Calculated properties

With perturbation theory (r²SCAN), we obtain for BLiO2 [#122] an electronic permittivity, as AMSET was given it of 2.8.
Calculations on Ba3Mo2O9 [#167] with perturbation theory (r²SCAN) yield an electronic permittivity, as AMSET was given it of 4.1.
With perturbation theory (r²SCAN), we obtain for Ge2O7Sr3 [#139] an electronic permittivity, as AMSET was given it of 3.9.
With perturbation theory (r²SCAN), we obtain for Bi7Cs3Se12 [#8] an electronic permittivity, as AMSET was given it of 10.0.
With perturbation theory (r²SCAN), we obtain for Bi4Ga2S9 [P-3c1] an electronic permittivity, as AMSET was given it of 11.5.
With perturbation theory (r²SCAN), we obtain for BeSnP2 [I-42d] (temperature: 600, bands: hse06, carriers: holes, doping: 19) an electronic permittivity, as AMSET was given it of 9.8.
Calculations on Mg2In2Se5 [P-3m1] with perturbation theory (r²SCAN) yield an electronic permittivity, as AMSET was given it of 6.3.
Calculations on AgGaTe2 [#122] (temperature: 300, bands: hse06, carriers: electrons, doping: 19) with perturbation theory (r²SCAN) yield an electronic permittivity, as AMSET was given it of 9.9.
Calculations on half-Heusler RuSbTa with perturbation theory (r²SCAN) yield an electronic permittivity, as AMSET was given it of 17.6.
With perturbation theory (r²SCAN), we obtain for AgBe2AlTe4 [I-42m] an electronic permittivity, as AMSET was given it of 7.4.
With perturbation theory (r²SCAN), we obtain for Ba2InO3I [P4/nmm] an electronic permittivity, as AMSET was given it of 4.1.
Calculations on Ag2S3Si [#14] with perturbation theory (r²SCAN) yield an electronic permittivity, as AMSET was given it of 6.0.
With perturbation theory (r²SCAN), we obtain for anorpiment (As2S3) an electronic permittivity, as AMSET was given it of 6.3.
With perturbation theory (r²SCAN), we obtain for ilmenite O3SnZn an electronic permittivity, as AMSET was given it of 4.3.
With perturbation theory (r²SCAN), we obtain for Hg2Cd2ZnTe5 [I-4m2] an electronic permittivity, as AMSET was given it of 10.0.
Calculations on GaInTe4Zn [#82] with perturbation theory (r²SCAN) yield an electronic permittivity, as AMSET was given it of 9.0.